Simulation summary

[r²SCAN] B4 zinc oxide, fluorine-vacancy pair (F_O–V_O), in the q = +1 charge state: Bader atomic charge at a single Zn site (distance to defect centre: 1.2 Å) = 0.81 e, Bader atomic charge at a single Zn site (distance to defect centre: 2.3 Å) = 1.27 e, Zn Bader charge (mean of 2 atoms, 2.4 Å from defect centre) = 0.99 e, O Bader charge (mean of 4 atoms, 2.7 Å from defect centre) = -1.27 e, Bader charge on a single Zn atom at 3.3 Å from the defect centre, the lower of 2 distinct values there = 1.04 e, Zn Bader charge averaged over 2 atoms of the type with the higher signed value among 2 types 3.3 Å from the defect center = 1.28 e
[r²SCAN] InGaZnO4 (P2/m), Al on Ga's site next to interstitial H, Ga and Zn ordered in rows, charge +1, atom: Zn with 5 O at 1.93 to 2.25 Å, 2.2 Å from the defect: net Bader charge on Zn in the ground state = 1.33 e, shift in the QTAIM atomic charge of Zn from its value in the defect-free crystal = 0.00 e